| formula | space group | theory | result |
|---|---|---|---|
| YNiBN | P4/nmm | r2SCAN | energy of formation -1.21 eV/atom |
| Zr4C2PS | P-6m2 | r2SCAN | plasma frequency 3.70 eV; rms Fermi velocity 4.69 ×10⁵ m/s; resistivity times mean free path 17.9 ×10⁻¹⁶ Ω m²; lowest plasma frequency 2.08 eV; highest plasma frequency 4.28 eV; resistivity times mean free path along best axis 13.7 ×10⁻¹⁶ Ω m² |
| Ba2GeO2Te2 | P2_1/m | r2SCAN+rVV10 shifted to the HSE06 gap | calculated onset above band gap 0.78 eV; onset of direct absorption at 10 per μm 2.70 eV; direct absorption at 589 nm 0.014 per μm; efficiency of an ideal solar cell 0.5 μm thick by direct absorption 10.5 % |
| V3O4F2 | P-1 | r2SCAN+U | energy above hull 18 meV/atom; density 4.42 g/cm³ |